C$_{12}$H$_{6}$Cl$_{4}$ in C2/c | r2SCAN + SOC | spin-splitting energy ΔE (VB) 0.00 meV | coefficient α of the SOC-induced valence-band spin splitting 0.00 eV Å | conduction band spin-splitting energy 0.00 meV | conduction-band spin-splitting constant α 0.00 eV Å
SrPdGeO$_{5}$ in C2/c | r2SCAN + SOC | spin-splitting energy ΔE (VB) 0.00 meV | coefficient α of the SOC-induced valence-band spin splitting 0.00 eV Å | conduction band spin-splitting energy 0.00 meV | conduction-band spin-splitting constant α 0.00 eV Å
CeZrGe$_{2}$O$_{8}$ in I$\bar{4}$m2 | r2SCAN + SOC | spin-splitting energy ΔE (VB) 0.00 meV | conduction band spin-splitting energy 20 meV
C$_{12}$H$_{14}$N$_{2}$O$_{4}$S in Pc | r2SCAN + SOC | spin-splitting energy ΔE (VB) 0.00 meV | conduction band spin-splitting energy 0.00 meV
ZnScGaO$_{4}$ in Imma | r2SCAN + SOC | spin-splitting energy ΔE (VB) 0.00 meV | coefficient α of the SOC-induced valence-band spin splitting 0.00 eV Å | conduction band spin-splitting energy 0.00 meV | conduction-band spin-splitting constant α 0.00 eV Å
CsRb2NpO5 in Immm | r2SCAN + SOC | spin-splitting energy ΔE (VB) 0.00 meV | coefficient α of the SOC-induced valence-band spin splitting 0.00 eV Å | conduction band spin-splitting energy 0.00 meV | conduction-band spin-splitting constant α 0.00 eV Å
In$_{2}$SiS$_{3}$ in P$\bar{1}$ | r2SCAN + SOC | spin-splitting energy ΔE (VB) 0.00 meV | coefficient α of the SOC-induced valence-band spin splitting 0.00 eV Å | conduction band spin-splitting energy 0.00 meV | conduction-band spin-splitting constant α 0.00 eV Å
BaYS$_{2}$F in P4/mmm | r2SCAN + SOC | spin-splitting energy ΔE (VB) 0.00 meV | coefficient α of the SOC-induced valence-band spin splitting 0.00 eV Å | conduction band spin-splitting energy 0.00 meV | conduction-band spin-splitting constant α 0.00 eV Å